DFT results

formula & symmetry & case & method & remark & result \\
\hline
NiC2O4 & P21/c & (010) surface, ending in 2 O over C & r2SCAN+U & - & change in distance of the outermost O atoms from the slab midplane on relaxation 0.05 Å \\
cubic hafnium oxysulfide & P2$_{1}$3 & hydrogen at an interstitial site & HSE06 & - & (+/-) CTL above the VBM 2.95 eV; (+/-) CTL below the CBM 1.06 eV \\
chalcopyrite copper aluminum disulfide & - & vacancy on the sulfur sublattice & r2SCAN with HSE06 band edges & - & E$_{ZPL}$ (hole capture, initial charge -1) 2.23 eV; reorganisation energy λ for hole capture by a centre of charge -1 0.31 eV; mean phonon energy ħω for hole capture at q = -1 31 meV; lower limit on the Huang–Rhys factor for hole capture by a center of charge -1 10.2; classical hole capture barrier (q = -1) 2.91 eV; free-to-bound emission peak (radiative hole capture, initial q = -1) 1.91 eV \\
monoclinic Sr$_{2}$GaGeN & P2$_{1}$/m & chromium-for-gallium substitution & r2SCAN with HSE06 band edges & - & number of unpaired electrons in the 0 charge state 3 \\
triclinic Pb$_{5}$Ti$_{5}$O$_{14}$ (lead titanium oxide) & P1 & vacancy on the oxygen sublattice, lattice site 1a (0.8 0.89 0.59), growth environment most favourable for its incorporation & r2SCAN with HSE06 band edges & further charges may be stable & defect formation energy at mid-gap 2.43 eV \\
monoclinic Rh$_{7}$Bi$_{4}$S$_{4}$ (rhodium bismuth sulfide) & C2/m & (110) face, outermost layer a half-occupied layer of Rh, subsurface Rh & r2SCAN & - & work function 4.77 eV \\
ZnAlGaO$_{4}$ & Fd-3m & random mixed crystal & HSE06 & - & theoretical E$_{g}$^SOC 5.18 eV; theoretical E$_{g}$ bowing factor 0.48 eV \\
wurtzite aluminum nitride & - & calcium–gallium complex ($\mathrm{Ca_{Al}}$–$\mathrm{Ga_{Al}}$) & PBE0 & - & (+/0) CTL above the VBM 0.84 eV; (0/-) CTL above the VBM 1.45 eV \\
triclinic Ni$_{9}$O$_{10}$ (nickel oxide) & P-1 & (1-11) face, outermost layer O, subsurface Ni, O, Ni, O and Ni & r2SCAN+U & - & local moment on the nickel atoms nearest the surface 1.53 Bohr magnetons \\
(01-12)-oriented Ti$_{5}$Si$_{2}$C$_{3}$ MAX phase surface & - & outermost layer Si, subsurface Ti, Ti, C and TiC & r2SCAN & - & change in distance of the outermost Si atoms from the slab midplane on relaxation -0.29 Å \\
GaCrNbO6 & P42nm & - & r2SCAN & - & volume 10.4 Å³ per atom \\
orthorhombic lanthanum rhodate & - & rhodium self-interstitial, optimal growth conditions for forming the defect & r2SCAN with HSE06 band edges & - & E$_{form}$ at the VBM (q = +1) 4.33 eV; E$_{form}$ at the VBM (q = 0) 5.56 eV; E$_{form}$ at the VBM (q = -1) 7.96 eV \\
orthorhombic aluminum molybdate & - & magnesium-for-aluminum substitution & r2SCAN with HSE06 band edges & - & (0/-) CTL above the VBM 1.09 eV; (0/-) CTL below the CBM 4.20 eV \\
(001)-oriented orthorhombic CrOF surface & Pmmn & outermost layer F, subsurface Cr, from the bulk band edges & HSE06 & - & VBM depth below vacuum 8.45 eV \\
La2Pt3Al4Si2 & Cmmm & (001) surface, ending in La2PtAl2 over Pt2Al2Si2 & r2SCAN & - & work function 3.33 eV \\
(001)-oriented tetragonal Sc$_{5}$SiSe$_{4}$ surface & I4/m & outermost layer Sc$_{5}$SiSe$_{4}$, subsurface Sc$_{5}$SiSe$_{4}$ & r2SCAN & - & change in distance of the outermost Sc atoms from the slab midplane on relaxation -0.20 Å; change in distance of the outermost Se atoms from the slab midplane on relaxation 0.14 Å; change in distance of the outermost Si atoms from the slab midplane on relaxation 0.13 Å \\